Calculated properties

formula, space group, theory, result
Ga1 Mn2 Nb1, "P4/mmm, #123", r2SCAN, NN Mn–Ga separation 2.70 angstrom; NN Mn–Nb separation 2.73 angstrom
Co2 F1 O3, "Cmcm, #63", r2SCAN+U, NN Co–O separation 1.77 angstrom; NN Co–F separation 1.90 angstrom
Te3 Y2, "P-1, #2", r2SCAN+rVV10, NN Y–Te separation 3.03 angstrom
ordered RbAgSe0.5S0.5, "Amm2, #38", r2SCAN+rVV10, NN Ag–S separation 2.38 angstrom; NN Ag–Se separation 2.48 angstrom; NN Rb–S separation 3.29 angstrom; NN Rb–Se separation 3.35 angstrom
Y2RhSn4, Amm2, r2SCAN, NN Rh–Sn separation 2.53 angstrom; d_NN(Sn–Sn) 2.92 angstrom; NN Y–Sn separation 3.20 angstrom
B6 Cr2 Ni3, "Amm2, #38", r2SCAN, d_NN(B–B) 1.73 angstrom; NN Ni–B separation 2.08 angstrom; NN Cr–B separation 2.09 angstrom
HfNbMn4, P-3m1, r2SCAN, d_NN(Mn–Mn) 2.47 angstrom; NN Nb–Mn separation 2.91 angstrom; NN Hf–Mn separation 2.94 angstrom
H6 I2 Mn1 N2, "C2/m, #12", r2SCAN+U+rVV10, NN N–H separation 1.02 angstrom; NN Mn–N separation 2.17 angstrom; NN H–I separation 2.89 angstrom
Al1 Na3 Sb4 Sr3, "P63mc, #186", r2SCAN+rVV10, NN Al–Sb separation 2.69 angstrom; NN Na–Sb separation 3.07 angstrom; NN Sr–Sb separation 3.39 angstrom
CeBr2Cl2, P2/c, r2SCAN+rVV10, NN Ce–Br separation 2.65 angstrom; NN Ce–Cl separation 2.71 angstrom
ordered Mg2Sn0.5Ge0.5, "R-3m, #166", r2SCAN, NN Mg–Ge separation 2.76 angstrom; NN Mg–Sn separation 2.87 angstrom
C14H10O10, P-1, r2SCAN+rVV10, NN H–O separation 0.97 angstrom; NN C–H separation 1.08 angstrom; NN C–O separation 1.22 angstrom; d_NN(C–C) 1.39 angstrom